H/monolayer MoS2 (freestanding), surface concentration 0.72E14 cm-2 by ωB97M-V//r2SCAN+rVV10 (remark: not checked against measurements) → adsorption energy (negative if bound) -0.81 eV, E_ads (vs. ½ H2) 1.55 eV
gaseous B(NMe2)2, name: bis(dimethylamido)boron by ωB97X-D3(BJ) → q_Hirshfeld(B) 0.07 e, Hirshfeld charge on each NMe2 ligand -0.03 e, spin population (Hirshfeld) of the boron atom 0.71, Hirshfeld spin on each dimethylamide ligand 0.14
one Ag atom on free-standing monolayer 1H-WSe2 with a vacancy of one W and three of its Se neighbours (cut from the upper face) by RPBE on r2SCAN+rVV10 geometries (remark: not checked against measurements; leaving the opening costs more) → permeation barrier through the sheet from the upper side, relative to the adsorption site where the atom lands 0.26 eV, out-of-plane diffusion barrier across the sheet from the bottom side, from the landing site 0.18 eV
self-trapped holes (a peroxide at charge +2) in amorphous In-Zn oxide (In:Zn = 5:1), on atoms within a few Å of an O site at the top of the valence band, originally bonded to Zn at 1.97 Å, Zn at 1.98 Å, In at 2.18 Å, Zn at 2.19 Å, In at 2.61 Å by HISS (remark: a learned potential made the glass; not checked against measurements, and a related check on crystals missed; a single hole may be bound too weakly; one site in one model) → correlation energy U -1.40 eV
low-density non-crystalline InGaZnO4 (mass density 5.24 g/cm³), In atom (bonded to 5 O at 2.09 to 2.15 Å), pristine structure from quench run 7 by HSE06 on r2SCAN geometries (remark: such values missed their lab check, which had only other elements; a learned potential made the glass) → ¹¹⁵In nuclear quadrupole coupling constant (C_Q) -169 MHz
a-SiO2 with a low mass density, one H2 molecule, at rest in the deepest energy well of a single cell, centered 3.14 Å from the closest atom of the undisturbed matrix, with a closest contact of 2.87 Å between H and O by r2SCAN+rVV10 (remark: the glass is a bond-switching model) → molecular Bader charge 0.00 e, bond length r of the molecule 0.746 Å, max. atomic displ. (host atoms) 0.10 Å, E_strain (glass) 0.00 eV
a free-standing (110) film of 2 cation layers cut from rutile (P42/mnm) GeO2, bare by one-shot HSE06 on r2SCAN+rVV10 orbitals and geometries (remark: not checked against measurements; the k-mesh can miss a band edge) → mean ionization potential (IP) of the top and bottom surfaces 9.35 eV, average electron affinity (EA) of the top and bottom surfaces 5.64 eV, calculated E_g (counting any surface states) 3.71 eV
organosilicate glass (SiCOH) with one methyl group to each Si (modelled as Si22C22O33H66), one triplet O2 molecule, at one cell's bottleneck, centred 1.83 Å from the nearest atom of the undisturbed glass, closest contact O to H 2.51 Å by PBE0-D3(BJ) on r2SCAN+rVV10 geometries (remark: not checked against measurements; the glass is a bond-switching model; the search can miss sites where the gas takes an electron or reacts; the top is approximate, as no saddle converged) → bottleneck energy of the easiest permeation path through the glass, relative to the permeant in vacuum 0.07 eV, migration barrier from the lowest-energy site to the highest saddle point on the most favorable path through the glass 0.22 eV